First-principles data

the reaction RhF6* + AlCl3* → RhF5* + AlCl3F* on Al/Rh-terminated RhAl(110) by RPBE//rev-vdW-DF2 (remark: only an estimate, as no saddle converged; the top lies below the separated reactants or products) -> activation barrier with respect to the separately adsorbed reactants -1.20 eV